First-principles data

tetragonal Ca₃HfPt₄ (space group P4/mmm); r2SCAN; electrons per atom (filled shells, Hf 5d): 3.0; band centre from the Fermi level (filled shells, Hf 5d): -3.47 eV; electrons per atom (filled shells, Pt 5d): 9.3; band centre from the Fermi level (filled shells, Pt 5d): -3.04 eV
cubic BIr₃Y (space group Pm-3m); r2SCAN (remark: metallic, and in good metals electrons carry most of the heat); bulk over shear modulus: 2.05; longitudinal sound speed: 5.07 km/s; transverse sound speed: 2.76 km/s; mean sound speed: 3.07 km/s; Debye temperature: 373 K; minimum lattice thermal conductivity: 0.98 W/(m K)
monoclinic Hf₂Ti₃Zr₂ (space group C2/m); r2SCAN; width of hyperbolic range: 0.00 eV; mean interband ε2 from 800 to 2500 nm: 48
trigonal MgNi₂O₃ (space group P-3m1); r²SCAN+U; electron mass (in the ab plane): 1.8 m_e; electron mass (along c): 2.5 m_e
tetragonal Al₅Ti₃ (space group P4/mmm); r2SCAN; volume: 15.8 Å³ per atom
monoclinic Cd₂K₂O₆Po (space group C2/m); r2SCAN; distance to the next valence band: 0.07 eV
orthorhombic Ag₂In (space group Cmcm); r2SCAN (remark: metallic, and in good metals electrons carry most of the heat); electronic thermal conductivity by Wiedemann Franz at 300 K: 120 W/(m K); bulk over shear modulus: 3.11; longitudinal sound speed: 3.53 km/s; transverse sound speed: 1.68 km/s; mean sound speed: 1.88 km/s; Debye temperature: 211 K; minimum lattice thermal conductivity: 0.54 W/(m K)
monoclinic Cm₃Re₂O₁₀ (space group C2/m); r2SCAN; nearest neighbours (Re–O): 1.87 Å; nearest neighbours (Cm–O): 2.33 Å
triclinic Al₂MgO₆V (space group P1); r²SCAN+U; nearest neighbours (V–O): 1.81 Å; nearest neighbours (Al–O): 1.84 Å; nearest neighbours (Mg–O): 1.99 Å
tetragonal CoS (space group P4/nmm); r²SCAN+rVV10; plasma frequency: 4.24 eV; rms Fermi velocity: 4.52 ×10⁵ m/s; resistivity times mean free path: 12.4 ×10⁻¹⁶ Ω m²; lowest plasma frequency: 0.81 eV; highest plasma frequency: 5.16 eV; resistivity times mean free path along best axis: 8.39 ×10⁻¹⁶ Ω m²
orthorhombic Ge₆La₄Mg₅ (space group Cmc2₁); r2SCAN; colour CIELAB (L*): 77; colour CIELAB (a*): 0.00; colour CIELAB (b*): 1; colour CIELAB (C*): 1
orthorhombic CuNi (space group Pnma); r2SCAN; site moments (Ni): 0.51 μB
LaCrSe3 (space group Pnma); r2SCAN; quadrupole coupling size (Cr): 6.25 MHz; highest NQR line (Cr): 3.32 MHz
hexagonal Rh₃Zr₅ (space group P6₃/mcm); r2SCAN; reflectance (450 nm): 51 %; reflectance (550 nm): 56 %; reflectance (633 nm): 60 %; reflectance (650 nm): 60 %
trigonal AgAu₂Sc₃ (space group P-3m1); r2SCAN; states at the Fermi level: 0.64 per eV per atom
monoclinic Nb₂O₁₇Zr₆ (space group C2); r²SCAN shifted to the HSE06 gap; refractive index at long wavelengths: 2.26; electronic permittivity: 5.12; refractive index at 589 nm: 2.32; birefringence at long wavelengths: 0.072; birefringence at 589 nm: 0.079; Abbe number: 32